Calculated properties

PBE predicts that TbHg3 (P63/mmc) has a density of 13.08 g/cm³, an energy above competing phases of -52 meV/atom and a states at Fermi level of 0.51 per eV per atom.

PBE gives GdBN2 (R-3m) a computed least direct gap of 2.28 eV.

r²SCAN gives Rb2MgGe4 (F-43m) a density of 3.71 g/cm³ and a cohesive energy of 2.86 eV/atom.

r²SCAN gives LiMoB4 (P6/mmm) a bulk modulus of 163 GPa.

r2SCAN+rVV10 gives KCaSb (F-43m) a formation energy of -0.83 eV/atom.

r²SCAN predicts that ordered CsRb0.5K0.5RuO4 (P-3m1) has a largest atomic moment of 0.79 μB, a magnetisation of 0.00 T and a lead of parallel spins over the best other order of -1 meV per magnetic atom.

r²SCAN gives TiVN2 (P63/mmc) a formation energy of -1.52 eV/atom.

PBE gives LiFeCoGe (F-43m) a net magnetic moment of 0.98 μB/atom.